Simulation summary

crystal & space group & case & theory & remark & result \\
\hline
Ru4RhPt3 & P4mm & (110) surface, 9.5 Å film & PBEsol & - & specific surface energy 2.93 J/m2 \\
ordered CuCNTe$_{0.5}$S$_{0.5}$ & Pm, no. 6 & - & HSE06 & - & unit-cell edge length a 6.098 Å; b-axis length 4.169 Å; cell parameter along the c axis 7.155 Å; theoretical density 3.350 g/cm³; mean nearest-neighbour (NN) spacing 1.525 Å; average distance between each Te atom and its closest neighbour 2.035 Å \\
P4N6O & Pnnm & - & HSE06 & - & unit-cell edge length a 6.124 Å; b-axis length 6.855 Å; cell parameter along the c axis 6.826 Å \\
Ga2SiS & I-42d & (110) surface, 9.8 Å film & HSE06 & - & specific surface energy 0.71 J/m2 \\
InAlS3 & Cmc21 & - & MACE-MPA-0+D3(BJ) (machine-learned potential) & - & formation energy per atom -0.93 eV per atom \\
CaNi$_{3}$Al$_{2}$ & P6/mmm, no. 191 & v$_\text{Ca}^{0}$, 36-atom cell & LDA & - & electronic density of states near the Fermi level (within about 0.4 eV) 0.493 states/eV per atom \\
Ca$_{2}$MnPd$_{7}$P$_{3}$ & I$\bar{4}$m2, no. 119 & P$_\text{i}^{0}$, 26-atom cell, from the pure elements & MACE-MPA-0 (machine-learned potential) & - & ΔE$_{f}$ 0.28 eV \\
Ta$_{3}$W & P4/mmm, no. 123 & - & PBEsol & - & bulk modulus K 232 GPa \\
ordered GaP$_{0.6}$As$_{0.4}$ (100) & C2, no. 5 & 4.4 Å film & r2SCAN & - & specific surface energy 1.39 J/m2 \\
NbNi$_{2}$Te$_{2}$Se & P2$_{1}$/m, no. 11 & - & rVV10 & - & bulk modulus K 40 GPa \\
Sc2Pd2Ag & P4/mbm & (100) surface, 7.3 Å film & HSE06 & - & calculated E$_{g}$ 0.00 eV \\
HfNbCoSi$_{2}$ & C2/m, no. 12 & - & MS1 & - & electronic density of states near the Fermi level (within about 0.4 eV) 0.535 states/eV per atom \\
BaAu2Si & I41/amd & (110) surface, 5.6 Å film & LAK & - & work function φ 3.74 eV \\
La2ZnCrO6 & R-3 & - & PBEsol+DMFT & - & maximum dynamically screened moment of a d shell in the paramagnetic state 1.956 μ_B; maximum equal-time d-shell moment 2.297 μ_B \\
PtGaSi & P4/nmm, no. 129 & Pt$_\text{Si}^{0}$, 24-atom cell & HSE06 & - & electronic density of states near the Fermi level (within about 0.4 eV) 0.303 states/eV per atom \\
FeCo$_{4}$Pt (10$\bar{1}$0) & P6/mmm, no. 191 & 3.5 Å film & r2SCAN & - & electronic density of states near the Fermi level (within about 0.2 eV) 0.846 states/eV per atom; spin polarization ratio near the Fermi energy -67.40 %; max. atomic spin moment m$_{s}$ 3.205 μ_B \\
RbCdBiCl6 & P312 & - & DD-r²SCANH & - & calculated E$_{g}$ 6.50 eV \\
ordered MgGa$_{0.5}$Al$_{1.5}$O$_{4}$ & R3m, no. 160 & Mg$_\text{Al}^{0}$, 56-atom cell, from the pure elements & HSE06 & doubtful: it includes the strain energy of another functional's geometry & ΔE$_{f}$ 4.43 eV \\
LaY$_{5}$As$_{6}$ (010) & C2/m, no. 12 & 12.3 Å film & r2SCAN & - & specific surface energy 1.47 J/m2 \\
In$_{2}$Al$_{5}$P$_{2}$As$_{5}$ & Cm, no. 8 & v$_\text{As}^{0}$ (site 4 of 5), 42-atom cell & r2SCAN & doubtful: the moment doesn't fit the electron count, so bands are partly filled on this k-mesh & net spin magnetization integrated over the cell 0.500 μ_B; max. atomic spin moment m$_{s}$ 0.065 μ_B \\
CdHg$_{2}$Zn$_{3}$Se$_{6}$ & Pmm2, no. 25 & v$_\text{Zn}^{0}$ (site 2 of 3), 24-atom cell & r²SCAN+rVV10 & - & calculated largest E$_{g}$ near the Fermi energy 0.633 eV; calculated occupied-unoccupied gap 0.000 eV \\
Nb$_{5}$WC$_{3}$N$_{3}$ & P3m1, no. 156 & v$_\text{N}^{0}$ (site 1 of 3), 48-atom cell & HSEsol & - & electronic density of states near the Fermi level (within about 0.4 eV) 0.279 states/eV per atom \\
ordered Cd$_{0.2}$Hg$_{0.8}$S$_{0.4}$Se$_{0.6}$ (100) & Imm2, no. 44 & 4.3 Å film & PBEsol & - & E$_{vac}$ − E$_{VBM}$ 5.44 eV \\
Ca$_{6}$Ir$_{6}$AlGa$_{2}$ & Immm, no. 71 & - & HSE06 & - & electronic density of states near the Fermi level (within about 0.4 eV) 0.293 states/eV per atom \\
V$_{3}$Cr$_{2}$ & I4/mmm, no. 139 & W$_\text{Cr}$, 1 in 10 & HSE06 & - & electronic density of states near the Fermi level (within about 0.4 eV) 0.934 states/eV per atom \\
SbSeCl & P3m1, no. 156 & nanosheet, 2 layers & evGW0@r²SCAN & - & calculated minimum direct band gap 1.909 eV \\
NiAgIn$_{4}$ & P4/mmm, no. 123 & v$_\text{In}^{0}$, 24-atom cell & r2SCAN & - & electronic density of states near the Fermi level (within about 0.4 eV) 0.407 states/eV per atom \\
Sr$_{2}$YScAu$_{4}$Zn$_{4}$ & C2/m, no. 12 & - & SOGGA11 & - & electronic density of states near the Fermi level (within about 0.4 eV) 0.702 states/eV per atom \\
CdFe$_{2}$O$_{4}$ & I4$_{1}$/amd, no. 141 & v$_\text{Cd}^{0}$, 28-atom cell, from the pure elements & MS1 & - & ΔE$_{f}$ 3.43 eV \\
Au$_{2}$PdSn (100) & I$\bar{4}$m2, no. 119 & 4.1 Å film & HSE12s & doubtful: it includes the strain energy of another functional's geometry & specific surface energy 0.88 J/m2 \\
Ta$_{4}$Co$_{5}$ (100) & I4/mmm, no. 139 & 16.0 Å film & HSE06 & - & work function φ 3.88 eV \\
Cr$_{7}$Ge & Im$\bar{3}$m, no. 229 & far pair & MACE-MPA-0 (machine-learned potential) & - & E(pair) − E(isolated defects) 0.623 eV \\